Cu2Ge2MoTe5 (space group #13) by r²SCAN+rVV10 → formation energy 0.0 eV per atom
RuN2O7 (space group #10), spin-restricted by r²SCAN+rVV10 → formation energy -0.3 eV per atom
Sc2Re (space group #147) by r2SCAN → formation energy -0.1 eV per atom
VReOsGe (space group #216) by r2SCAN → formation energy -0.1 eV per atom
CaHg2As2 (space group #164) by r2SCAN → formation energy -0.5 eV per atom
Li6Tc3N6HF2 (space group #194) by HSE06 → formation energy -1.0 eV per atom
AuGa3O6 (space group #10) by HSE06 → formation energy -1.4 eV per atom
Na2CdZnBr4 (space group #121) by r2SCAN → formation energy -1.1 eV per atom
Pd3Te2 (space group #34) by r²SCAN+rVV10 → formation energy -0.3 eV per atom
Zn2Sn2O5 (space group #63), spin-restricted by r²SCAN+U+rVV10 → formation energy -1.7 eV per atom
CrV2O6 (space group Pc) by r²SCAN+U → formation energy -2.4 eV per atom
Cs3AuO (space group #194) by r²SCANh → formation energy -0.8 eV per atom
zinc-blende BeS by r²SCAN+rVV10 → formation energy -1.2 eV per atom; vs expt.: formation enthalpy -56 kcal/mol (zincblende, 298.15 K, solution calorimetry)
Ga2GeO5 (space group #62) by r2SCAN → formation energy -2.0 eV per atom
LiBaCl3 (space group #62) by r²SCAN0 → formation energy -2.6 eV per atom
Rh3Sn (space group #59) by r2SCAN → formation energy -0.2 eV per atom
La6O8(O2) (space group #14) by r2SCAN → formation energy -3.5 eV per atom
La2MgO4 (space group #55), spin-restricted by r²SCAN+U → formation energy -3.4 eV per atom
MgCo3Zn2 (space group #12) by r2SCAN → formation energy 0.0 eV per atom
Bi2WO7 (space group #2) by r²SCAN+rVV10 → formation energy -1.6 eV per atom
CaTa2Ni4 (space group #139) by r2SCAN → formation energy -0.2 eV per atom
Zr2Fe3Co (space group R-3m) by r²SCAN+rVV10 → formation energy -0.2 eV per atom
CuHf2O5 (space group P-6m2) by r2SCAN → formation energy -2.7 eV per atom
SrGa2Sn3 (space group #131) by r2SCAN → formation energy -0.3 eV per atom